[PBEsol ΔSCF on r2SCAN+rVV10 geometries] adsorbate-free (100) surface of Si0.5Ge0.5 with p(2×2)-ordered tilted dimers, Si atom (bonded to H and 3 C) of intact adsorbed SiHMe3, adsorption density 0.82 nm⁻² (remark: not checked against measurements; one random arrangement of the alloy; less sure, as electrons probably drifted into a level that the hole pulls down): core-level Si 2p3/2 binding-energy shift (relative to Si bonded to H and 3 C in gaseous SiHMe3) = -0.30 eV
[HSE06 ΔSCF on r2SCAN+rVV10 geometries] OH-terminated α-cristobalite SiO2(101) bearing 4.9 single Si–OH groups per square nanometer, Si atom (in C4H12NO3Si; bonded to H, O and N, and to O of the surface) of the adsorbed product of the step O-SiH2(NEt2)* + O3 → O-SiH(NEt2)(OOOH)* (earlier: SiH2(NEt2)2 binds at O-H and loses NEt2 as HNEt2), adsorption density 0.61 nm⁻² (remark: not checked against measurements; the product may have lower forms): Si 2p3/2 core-level shift (CLS) vs. gas-phase BDEAS Si bonded to 2 H and 2 N = 1.81 eV